First-principles data

Crystal & Case & Method & Remark & ε∞ (E ⊥ c) & ε$_∞$,∥ \\
\hline
lanthanum-doped wurtzite Al$_{0.67}$Sc$_{0.33}$N (16.7% of cation sites) & (0001)-oriented film at -1% biaxial strain, single Al$_{24}$Sc$_{16}$La$_8$N$_{48}$ special quasirandom structure & r²SCAN+rVV10 & this method missed its lab check & 5.85 & 5.95 \\
wurtzite-structure AlN containing 4.17 at.% magnesium and 2.08 at.% vanadium relative to total cations & stress-free, Al$_{45}$Mg$_2$VN$_{48}$ SQS supercell, one configuration & DFT (r2SCAN) & the same calculation in r2SCAN+rVV10 missed its lab check & 4.36 & 4.60 \\
wurtzite AlN with B on 16.7% of the cation sites & (0001) film at +3% biaxial strain, one quasi-random Al40B8N48 cell & DFT (PBEsol) & the same calculation in r2SCAN+rVV10 missed its lab check & 4.85 & 4.92 \\
wurtzite-structure Al$_{0.67}$Sc$_{0.33}$N containing 8.33 at.% zinc and 8.33 at.% hafnium relative to total cations & stress-free, Al$_{24}$Sc$_{16}$Hf$_4$Zn$_4$N$_{48}$ SQS supercell, one configuration & DFT (r2SCAN) & the same calculation in r2SCAN+rVV10 missed its lab check & 5.34 & 5.68 \\
wurtzite-structure AlN containing 4.17 at.% calcium and 4.17 at.% hafnium relative to total cations & stress-free, Al$_{44}$Ca$_2$Hf$_2$N$_{48}$ SQS supercell, one configuration & DFT-LDA & the same calculation in r2SCAN+rVV10 missed its lab check & 4.68 & 4.92 \\
scandium-doped wurtzite GaN (45.8% of cation sites) & stress-free, Ga$_{26}$Sc$_{22}$N$_{48}$ SQS supercell, one configuration & DFT-LDA & the same calculation in r2SCAN+rVV10 missed its lab check & 6.30 & 6.56 \\
wurtzite GaN with 12.5% Mg on the cation sublattice compensated by V_N on 4.17% of N sites & stress-free, Ga$_{42}$Mg$_6$N$_{46}$ SQS supercell, one configuration & r²SCAN+rVV10 & this method missed its lab check & 5.83 & 5.94 \\
wz-AlN alloyed with As at an anion fraction of 8.33% & relaxed lattice, Al$_{48}$N$_{44}$As$_4$ simulation cell & DFT-LDA & the same calculation in r2SCAN+rVV10 missed its lab check & 5.03 & 5.42 \\
boron-doped wurtzite Al$_{0.75}$Sc$_{0.25}$N (8.33% of cation sites) & (0001)-oriented film at +1% biaxial strain, single Al$_{32}$Sc$_{12}$B$_4$N$_{48}$ special quasirandom structure & DFT-LDA & the same calculation in r2SCAN+rVV10 missed its lab check & 5.31 & 5.54 \\
wurtzite GaN with Mg on 4.17% of the cation sites and Si on 4.17% of the cation sites & stress-free, one quasi-random Ga44Mg2Si2N48 cell & DFT-LDA & the same calculation in r2SCAN+rVV10 missed its lab check & 5.55 & 5.72 \\
scandium-doped wurtzite GaN (50% of cation sites) & (0001)-oriented film at -1% biaxial strain, single Ga$_{24}$Sc$_{24}$N$_{48}$ special quasirandom structure & DFT (r2SCAN) & the same calculation in r2SCAN+rVV10 missed its lab check & 5.82 & 6.05 \\
wurtzite Al0.75Sc0.25N with Zn on 18.8% of the cation sites and compensating vacancies on 6.25% of the N sites & stress-free, one quasi-random Al27Sc12Zn9N45 cell & DFT (r2SCAN) & the same calculation in r2SCAN+rVV10 missed its lab check & 5.04 & 5.37 \\
wz-GaN with O impurities on 6.25% of anion lattice sites, compensated by vacancies on 2.08% of cation lattice sites & relaxed lattice, Ga$_{47}$N$_{45}$O$_3$ simulation cell & hybrid DFT (HSE06) & the same calculation in r2SCAN+rVV10 missed its lab check & 4.95 & 5.07 \\
wz-AlN with O impurities on 6.25% of anion lattice sites, compensated by vacancies on 2.08% of cation lattice sites & -3% biaxially strained (0001) film, modeled with a cell of Al$_{47}$N$_{45}$O$_3$ & r²SCAN+rVV10 & this method missed its lab check & 4.03 & 4.28 \\
hafnium-doped wurtzite AlN (12.5% of the cation sites) with 4.17% compensating cation vacancies & stress-free, Al$_{40}$Hf$_6$N$_{48}$ SQS supercell, one configuration & hybrid DFT (HSE06) & the same calculation in r2SCAN+rVV10 missed its lab check & 4.46 & 4.66 \\
wurtzite-structure GaN containing 16.7 at.% calcium and 16.7 at.% hafnium relative to total cations & (0001)-oriented film at 0% biaxial strain, single Ga$_{32}$Ca$_8$Hf$_8$N$_{48}$ special quasirandom structure & r²SCAN+rVV10 & this method missed its lab check & 5.79 & 5.91 \\